{"formula": "PbZrO3(001)/rhombohedral BaTiO3(11-20) stack", "xc": "r²SCAN+rVV10", "work of separation per unit area [J m⁻²]": 1.21, "smallest cross-interface atomic separation [Å]": 2.10, "interfacial dipole energy [eV]": 0.663}
{"formula": "Cu2GeTe3(010)/InGaZnO4(11-20) stack", "xc": "r²SCAN+rVV10", "remark": "this method failed a lab check: work of separation", "work of separation per unit area [J m⁻²]": 0.517}
{"formula": "InGaSb2(100) [zincblende (110)]/WSe2(0001) stack", "xc": "r²SCAN+rVV10", "work of separation per unit area [J m⁻²]": 0.236, "smallest cross-interface atomic separation [Å]": 3.43, "interfacial dipole energy [eV]": -0.0149}
{"formula": "ZnSiN2(010)/Si2N2O(110) stack", "xc": "r²SCAN+rVV10", "work of separation per unit area [J m⁻²]": 4.13, "smallest cross-interface atomic separation [Å]": 1.70, "interfacial dipole energy [eV]": 0.115}